Simulation summary

ZnV2Te2O10 [P-1] / DFT (r2SCAN) / minimum V–O interatomic distance 1.64 Å / minimum Te–O interatomic distance 1.90 Å / minimum Zn–O interatomic distance 2.02 Å
As<sub>4</sub>Cu<sub>3</sub>RhSr<sub>2</sub> [#115] / DFT (r2SCAN) / minimum Cu–As interatomic distance 2.47 Å / minimum Rh–As interatomic distance 2.51 Å / minimum Sr–As interatomic distance 3.27 Å
F<sub>2</sub>NaO<sub>2</sub>Sb [#14] / DFT (r2SCAN) / minimum Sb–O interatomic distance 1.94 Å / minimum Sb–F interatomic distance 1.97 Å / minimum Na–F interatomic distance 2.20 Å
C<sub>11</sub>H<sub>11</sub>NO<sub>4</sub> [#4] / r²SCAN+rVV10 / minimum H–N interatomic distance 1.02 Å / minimum H–O interatomic distance 1.02 Å / minimum C–H interatomic distance 1.08 Å / minimum C–O interatomic distance 1.22 Å / closest C–C contact distance 1.39 Å
CaZnAsBr [R-3m] / r²SCAN+rVV10 / minimum Zn–As interatomic distance 2.52 Å / minimum Ca–Br interatomic distance 2.87 Å
K3In2I5 [C2/m] / r²SCAN+rVV10 / minimum In–I interatomic distance 3.47 Å / minimum K–I interatomic distance 3.48 Å
Cr<sub>2</sub>Si<sub>6</sub>Ta [#21] / DFT (r2SCAN) / minimum Cr–Si interatomic distance 2.43 Å / closest Si–Si contact distance 2.43 Å / minimum Ta–Si interatomic distance 2.56 Å
Ba4Ca5 [I4/mmm] / DFT (r2SCAN) / closest Ca–Ca contact distance 3.95 Å / minimum Ba–Ca interatomic distance 4.03 Å